Simulation summary

Compound & Symmetry & System & Functional & Remark & Result \\
\hline
Li2IrIn & F-43m & (111) top surface, current along [10-1], single crystal with fully diffuse surfaces & r²SCAN + a Boltzmann size-effect model & not checked against measurements; its bulk resistivity comes from a calculation that missed its lab check & thin-film resistivity at 295 K and 5 nm thickness 17.1 μΩ cm; thin-film resistivity at 295 K and 10 nm thickness 12.6 μΩ cm; thin-film resistivity at 295 K and 20 nm thickness 10.1 μΩ cm \\
L10 CdPd & - & (100)-oriented single crystal, current direction [010], completely diffuse boundary scattering at the surfaces & r²SCAN + a Boltzmann size-effect model & not checked against measurements; its bulk resistivity comes from a calculation that missed its lab check & thin-film resistivity at 295 K and 5 nm thickness 25.6 μΩ cm; thin-film resistivity at 295 K and 10 nm thickness 15.4 μΩ cm; thin-film resistivity at 295 K and 20 nm thickness 9.86 μΩ cm \\
cubic CdAu3 & Pm-3m & (111)-oriented single crystal, current direction [10-1], completely diffuse boundary scattering at the surfaces & r²SCAN + a Boltzmann size-effect model & not checked against measurements; its bulk resistivity comes from a calculation that missed its lab check & thin-film resistivity at 295 K and 5 nm thickness 14.1 μΩ cm; thin-film resistivity at 295 K and 10 nm thickness 10.3 μΩ cm; thin-film resistivity at 295 K and 20 nm thickness 8.25 μΩ cm \\
B2 AlNi & Pm-3m & no grain boundaries, completely diffuse surface scattering, orientation average & r²SCAN + a Boltzmann size-effect model & not checked against measurements; its bulk resistivity comes from a calculation that missed its lab check & thin-film resistivity at 295 K and 5 nm thickness 12.9 μΩ cm; thin-film resistivity at 295 K and 10 nm thickness 9.43 μΩ cm; thin-film resistivity at 295 K and 20 nm thickness 7.46 μΩ cm; thin-film resistivity at 295 K and 50 nm thickness 6.15 μΩ cm \\
C40 TaSi2 & P6222 & no grain boundaries, completely diffuse surface scattering, orientation average & RPBE + a Boltzmann size-effect model & not checked against measurements; its bulk resistivity comes from a calculation that missed its lab check & thin-film resistivity at 295 K and 5 nm thickness 57.9 μΩ cm; thin-film resistivity at 295 K and 10 nm thickness 47.1 μΩ cm; thin-film resistivity at 295 K and 20 nm thickness 41.4 μΩ cm; thin-film resistivity at 295 K and 50 nm thickness 38.1 μΩ cm \\
alpha-Cr2Ti & - & (001)-oriented single crystal, current direction [110], completely diffuse boundary scattering at the surfaces & r²SCAN + a Boltzmann size-effect model & not checked against measurements; its bulk resistivity comes from a calculation that missed its lab check & thin-film resistivity at 295 K and 5 nm thickness 26.4 μΩ cm; thin-film resistivity at 295 K and 10 nm thickness 20.7 μΩ cm; thin-film resistivity at 295 K and 20 nm thickness 17.4 μΩ cm \\
trigonal In3Pd2 & P-3m1 & no grain boundaries, completely diffuse surface scattering, orientation average & r²SCAN + a Boltzmann size-effect model & not checked against measurements; its bulk resistivity comes from a calculation that missed its lab check & thin-film resistivity at 295 K and 5 nm thickness 23.2 μΩ cm; thin-film resistivity at 295 K and 10 nm thickness 16.5 μΩ cm; thin-film resistivity at 295 K and 20 nm thickness 12.8 μΩ cm; thin-film resistivity at 295 K and 50 nm thickness 10.4 μΩ cm \\
Heusler Rh2CuSn & Fm-3m & (111) top surface, current along [10-1], single crystal with fully diffuse surfaces & r²SCAN + a Boltzmann size-effect model & not checked against measurements; its bulk resistivity comes from a calculation that missed its lab check & thin-film resistivity at 295 K and 5 nm thickness 17.9 μΩ cm; thin-film resistivity at 295 K and 10 nm thickness 11.6 μΩ cm; thin-film resistivity at 295 K and 20 nm thickness 8.10 μΩ cm \\
tetragonal YC2 & I4/mmm & (101) top surface, current along [010], single crystal with fully diffuse surfaces & r²SCAN + a Boltzmann size-effect model & not checked against measurements; its bulk resistivity comes from a calculation that missed its lab check & thin-film resistivity at 295 K and 5 nm thickness 33.5 μΩ cm; thin-film resistivity at 295 K and 10 nm thickness 25.3 μΩ cm; thin-film resistivity at 295 K and 20 nm thickness 21.1 μΩ cm \\
orthorhombic Pt2MgCa2 & Immm & (001)-oriented single crystal, current in the (001) plane at 90° to [100], completely diffuse boundary scattering at the surfaces & r²SCAN + a Boltzmann size-effect model & not checked against measurements; its bulk resistivity comes from a calculation that missed its lab check & thin-film resistivity at 295 K and 5 nm thickness 14.4 μΩ cm; thin-film resistivity at 295 K and 10 nm thickness 11.7 μΩ cm; thin-film resistivity at 295 K and 20 nm thickness 10.1 μΩ cm \\
tetragonal Ni2ZrSi2 & I4/mmm & no grain boundaries, completely diffuse surface scattering, orientation average & RPBE + a Boltzmann size-effect model & not checked against measurements; its bulk resistivity comes from a calculation that missed its lab check & thin-film resistivity at 295 K and 5 nm thickness 25.0 μΩ cm; thin-film resistivity at 295 K and 10 nm thickness 19.7 μΩ cm; thin-film resistivity at 295 K and 20 nm thickness 17.0 μΩ cm; thin-film resistivity at 295 K and 50 nm thickness 15.4 μΩ cm \\
ε-Ti2N & P42/mnm & (001)-oriented single crystal, current direction [100], completely diffuse boundary scattering at the surfaces & r²SCAN + a Boltzmann size-effect model & not checked against measurements; its bulk resistivity comes from a calculation that missed its lab check & thin-film resistivity at 295 K and 5 nm thickness 61.4 μΩ cm; thin-film resistivity at 295 K and 10 nm thickness 49.3 μΩ cm; thin-film resistivity at 295 K and 20 nm thickness 43.1 μΩ cm \\
hexagonal Re2C & P63/mmc & (0001)-oriented single crystal, current in the (0001) plane at 90° to [11-20], completely diffuse boundary scattering at the surfaces & r²SCAN + a Boltzmann size-effect model & not checked against measurements; its bulk resistivity comes from a calculation that missed its lab check & thin-film resistivity at 295 K and 5 nm thickness 26.5 μΩ cm; thin-film resistivity at 295 K and 10 nm thickness 18.8 μΩ cm; thin-film resistivity at 295 K and 20 nm thickness 14.8 μΩ cm \\
tetragonal Cu2SrSi2 & I4/mmm & (110)-oriented single crystal, current in the (110) plane at 90° to [1-11], completely diffuse boundary scattering at the surfaces & r²SCAN + a Boltzmann size-effect model & not checked against measurements; its bulk resistivity comes from a calculation that missed its lab check & thin-film resistivity at 295 K and 5 nm thickness 21.0 μΩ cm; thin-film resistivity at 295 K and 10 nm thickness 15.8 μΩ cm; thin-film resistivity at 295 K and 20 nm thickness 13.1 μΩ cm \\
cubic Laves phase Al2Lu & Fd-3m & averaged over orientations, single crystal with fully diffuse surfaces & RPBE + a Boltzmann size-effect model & not checked against measurements; its bulk resistivity comes from a calculation that missed its lab check & thin-film resistivity at 295 K and 5 nm thickness 37.4 μΩ cm; thin-film resistivity at 295 K and 10 nm thickness 30.2 μΩ cm; thin-film resistivity at 295 K and 20 nm thickness 26.5 μΩ cm; thin-film resistivity at 295 K and 50 nm thickness 24.3 μΩ cm \\
cubic GaNi2Sc & Fm-3m & (001)-oriented single crystal, current direction [110], completely diffuse boundary scattering at the surfaces & r²SCAN + a Boltzmann size-effect model & not checked against measurements; its bulk resistivity comes from a calculation that missed its lab check & thin-film resistivity at 295 K and 5 nm thickness 27.6 μΩ cm; thin-film resistivity at 295 K and 10 nm thickness 24.6 μΩ cm; thin-film resistivity at 295 K and 20 nm thickness 23.1 μΩ cm \\
L12 ScAl3 & - & no grain boundaries, completely diffuse surface scattering, orientation average & r²SCAN + a Boltzmann size-effect model & not checked against measurements; its bulk resistivity comes from a calculation that missed its lab check & thin-film resistivity at 295 K and 5 nm thickness 17.6 μΩ cm; thin-film resistivity at 295 K and 10 nm thickness 12.3 μΩ cm; thin-film resistivity at 295 K and 20 nm thickness 9.27 μΩ cm; thin-film resistivity at 295 K and 50 nm thickness 7.32 μΩ cm \\
tetragonal Ni2LuSi2 & I4/mmm & (111)-oriented single crystal, current in the (111) plane at 90° to [1-10], completely diffuse boundary scattering at the surfaces & r²SCAN + a Boltzmann size-effect model & not checked against measurements; its bulk resistivity comes from a calculation that missed its lab check & thin-film resistivity at 295 K and 5 nm thickness 18.9 μΩ cm; thin-film resistivity at 295 K and 10 nm thickness 15.5 μΩ cm; thin-film resistivity at 295 K and 20 nm thickness 13.7 μΩ cm \\
PtCd & P4/mmm & averaged over orientations, single crystal with fully diffuse surfaces & r²SCAN + a Boltzmann size-effect model & not checked against measurements; its bulk resistivity comes from a calculation that missed its lab check & thin-film resistivity at 295 K and 5 nm thickness 13.6 μΩ cm; thin-film resistivity at 295 K and 10 nm thickness 9.17 μΩ cm; thin-film resistivity at 295 K and 20 nm thickness 6.65 μΩ cm; thin-film resistivity at 295 K and 50 nm thickness 4.96 μΩ cm \\
fluorite-type CoSi2 & Fm-3m & (111) top surface, current along [10-1], single crystal with fully diffuse surfaces & r²SCAN + a Boltzmann size-effect model & not checked against measurements; its bulk resistivity comes from a calculation that missed its lab check & thin-film resistivity at 295 K and 5 nm thickness 19.0 μΩ cm; thin-film resistivity at 295 K and 10 nm thickness 13.8 μΩ cm; thin-film resistivity at 295 K and 20 nm thickness 11.1 μΩ cm \\
Cu3Au-type InMg3 & - & (001)-oriented single crystal, current in the (001) plane at 90° to [100], completely diffuse boundary scattering at the surfaces & r²SCAN + a Boltzmann size-effect model & not checked against measurements; its bulk resistivity comes from a calculation that missed its lab check & thin-film resistivity at 295 K and 5 nm thickness 13.9 μΩ cm; thin-film resistivity at 295 K and 10 nm thickness 10.3 μΩ cm; thin-film resistivity at 295 K and 20 nm thickness 8.24 μΩ cm \\
L10 PtZn & P4/mmm & (110) top surface, current in that plane and perpendicular to [001], single crystal with fully diffuse surfaces & r²SCAN + a Boltzmann size-effect model & not checked against measurements; its bulk resistivity comes from a calculation that missed its lab check & thin-film resistivity at 295 K and 5 nm thickness 11.0 μΩ cm; thin-film resistivity at 295 K and 10 nm thickness 7.71 μΩ cm; thin-film resistivity at 295 K and 20 nm thickness 5.76 μΩ cm \\
hexagonal AlB2 & P6/mmm & (10-11)-oriented single crystal, current in the (10-11) plane at 90° to [-12-10], completely diffuse boundary scattering at the surfaces & r²SCAN + a Boltzmann size-effect model & not checked against measurements; its bulk resistivity comes from a calculation that missed its lab check & thin-film resistivity at 295 K and 5 nm thickness 9.47 μΩ cm; thin-film resistivity at 295 K and 10 nm thickness 6.80 μΩ cm; thin-film resistivity at 295 K and 20 nm thickness 5.29 μΩ cm \\
L12 Ga3Sc & - & (110)-oriented single crystal, current in the (110) plane at 90° to [001], completely diffuse boundary scattering at the surfaces & r²SCAN + a Boltzmann size-effect model & not checked against measurements; its bulk resistivity comes from a calculation that missed its lab check & thin-film resistivity at 295 K and 5 nm thickness 20.6 μΩ cm; thin-film resistivity at 295 K and 10 nm thickness 16.6 μΩ cm; thin-film resistivity at 295 K and 20 nm thickness 14.5 μΩ cm \\
ε-InNi & - & no grain boundaries, completely diffuse surface scattering, orientation average & PBEsol + a Boltzmann size-effect model & not checked against measurements; its bulk resistivity comes from a calculation that missed its lab check & thin-film resistivity at 295 K and 5 nm thickness 41.5 μΩ cm; thin-film resistivity at 295 K and 10 nm thickness 29.4 μΩ cm; thin-film resistivity at 295 K and 20 nm thickness 22.6 μΩ cm; thin-film resistivity at 295 K and 50 nm thickness 18.2 μΩ cm \\
Pt5AgSi & P4/mmm & (001) top surface, current along [100], single crystal with fully diffuse surfaces & r²SCAN + a Boltzmann size-effect model & not checked against measurements; its bulk resistivity comes from a calculation that missed its lab check & thin-film resistivity at 295 K and 5 nm thickness 19.3 μΩ cm; thin-film resistivity at 295 K and 10 nm thickness 16.0 μΩ cm; thin-film resistivity at 295 K and 20 nm thickness 14.1 μΩ cm \\
beta-MoB & Cmcm & (111)-oriented single crystal, current in the (111) plane at 90° to [10-1], completely diffuse boundary scattering at the surfaces & r²SCAN + a Boltzmann size-effect model & not checked against measurements; its bulk resistivity comes from a calculation that missed its lab check & thin-film resistivity at 295 K and 5 nm thickness 20.0 μΩ cm; thin-film resistivity at 295 K and 10 nm thickness 16.3 μΩ cm; thin-film resistivity at 295 K and 20 nm thickness 14.3 μΩ cm \\
CaCu2Ge2 & I4/mmm & averaged over orientations, single crystal with fully diffuse surfaces & PBEsol + a Boltzmann size-effect model & not checked against measurements; its bulk resistivity comes from a calculation that missed its lab check & thin-film resistivity at 295 K and 5 nm thickness 22.1 μΩ cm; thin-film resistivity at 295 K and 10 nm thickness 16.4 μΩ cm; thin-film resistivity at 295 K and 20 nm thickness 13.3 μΩ cm; thin-film resistivity at 295 K and 50 nm thickness 11.4 μΩ cm \\
cubic AlAg2Li & Fm-3m & no grain boundaries, completely diffuse surface scattering, orientation average & r²SCAN + a Boltzmann size-effect model & not checked against measurements; its bulk resistivity comes from a calculation that missed its lab check & thin-film resistivity at 295 K and 5 nm thickness 12.5 μΩ cm; thin-film resistivity at 295 K and 10 nm thickness 8.85 μΩ cm; thin-film resistivity at 295 K and 20 nm thickness 6.80 μΩ cm; thin-film resistivity at 295 K and 50 nm thickness 5.50 μΩ cm \\
orthorhombic PtLa & Cmcm & (010)-oriented single crystal, current direction [100], completely diffuse boundary scattering at the surfaces & r²SCAN + a Boltzmann size-effect model & not checked against measurements; its bulk resistivity comes from a calculation that missed its lab check & thin-film resistivity at 295 K and 5 nm thickness 26.5 μΩ cm; thin-film resistivity at 295 K and 10 nm thickness 22.9 μΩ cm; thin-film resistivity at 295 K and 20 nm thickness 21.0 μΩ cm \\
rhombohedral Ni2LaSi & R-3m & no grain boundaries, completely diffuse surface scattering, orientation average & r²SCAN+SOC + a Boltzmann size-effect model & not checked against measurements; its bulk resistivity comes from a calculation that missed its lab check & thin-film resistivity at 295 K and 5 nm thickness 39.8 μΩ cm; thin-film resistivity at 295 K and 10 nm thickness 31.6 μΩ cm; thin-film resistivity at 295 K and 20 nm thickness 27.4 μΩ cm; thin-film resistivity at 295 K and 50 nm thickness 25.0 μΩ cm \\
bcc Nb & - & (111)-oriented single crystal, current in the (111) plane at 90° to [10-1], completely diffuse boundary scattering at the surfaces & r²SCAN + a Boltzmann size-effect model & the phonons aren't converged & thin-film resistivity at 295 K and 5 nm thickness 23.2 μΩ cm; thin-film resistivity at 295 K and 10 nm thickness 21.3 μΩ cm; thin-film resistivity at 295 K and 20 nm thickness 20.4 μΩ cm \\